Compound, Space group, System, Functional, Longest distance from Ge to its first shell of neighbours [Å], Change in volume [%]
AuGeAs2, No. 12, at 10 GPa, r2SCAN meta-GGA, 2.673, -10.29